{"compound": "Ag₂InGaSe₄", "space_group": "I-4, #82", "method": "r2SCAN+rVV10 shifted to the HSE06 gap", "refractive index at 589 nm (across c)": 2.98, "refractive index at 589 nm (along c)": 2.86}
{"compound": "Cu₂MnHfS₄", "space_group": "I-42m, #121", "method": "r2SCAN shifted to the HSE06 gap", "refractive index at 589 nm (across c)": 2.83, "refractive index at 589 nm (along c)": 2.92}
{"compound": "TbY₃S₆", "space_group": "P2₁/m, #11", "method": "r2SCAN shifted to the HSE06 gap", "refractive index at 589 nm (along a)": 2.62, "refractive index at 589 nm (along b)": 2.65, "refractive index at 589 nm (perpendicular to the ab plane)": 2.66}
{"compound": "lithium trivanadate", "space_group": "P2₁/m, #11", "method": "r2SCAN shifted to the HSE06 gap", "refractive index at 589 nm (along a)": 2.24, "refractive index at 589 nm (along b)": 2.46, "refractive index at 589 nm (perpendicular to the ab plane)": 2.58}
{"compound": "Ca₁₀V₆O₂₅", "space_group": "P-3, #147", "method": "r2SCAN shifted to the HSE06 gap", "refractive index at 589 nm (across c)": 1.99, "refractive index at 589 nm (along c)": 1.96}
{"compound": "C6H6CdCl2N4", "space_group": "P21/c", "method": "r2SCAN+rVV10 shifted to the HSE06 gap", "refractive index at 589 nm (at 23° from c)": 1.63, "refractive index at 589 nm (along b)": 1.87, "refractive index at 589 nm (at 30° from a)": 2.12}
{"compound": "Li₂NpPuS₄", "space_group": "P2/m, #10", "method": "r2SCAN shifted to the HSE06 gap", "refractive index at 589 nm (at 13° from c)": 2.42, "refractive index at 589 nm (at 33° from a)": 2.34, "refractive index at 589 nm (along b)": 2.86}
{"compound": "Ba2MoF8", "space_group": "C2/m", "method": "r2SCAN+U shifted to the HSE06 gap", "refractive index at 589 nm (along b)": 1.52, "refractive index at 589 nm (at 41° from c)": 1.55, "refractive index at 589 nm (at 22° from a)": 1.58}
{"compound": "barium thiosilicate", "space_group": "Ama2, #40", "method": "r2SCAN+rVV10 shifted to the HSE06 gap", "refractive index at 589 nm (along a)": 2.19, "refractive index at 589 nm (along b)": 2.16, "refractive index at 589 nm (along c)": 2.21}
{"compound": "Cu2GeF8", "space_group": "C2/m", "method": "r2SCAN+rVV10 shifted to the HSE06 gap", "refractive index at 589 nm (along b)": 1.46, "refractive index at 589 nm (at 33° from c)": 1.52, "refractive index at 589 nm (at 20° from a)": 1.55}
{"compound": "Ca4HoO(BO3)3", "space_group": "Cm", "method": "r2SCAN shifted to the HSE06 gap", "refractive index at 589 nm (at 19° from c)": 1.71, "refractive index at 589 nm (along b)": 1.73, "refractive index at 589 nm (at 30° from a)": 1.74}
{"compound": "K4Y3USe8", "space_group": "R-3m", "method": "r2SCAN+rVV10 shifted to the HSE06 gap", "refractive index at 589 nm (across c)": 2.22, "refractive index at 589 nm (along c)": 2.23}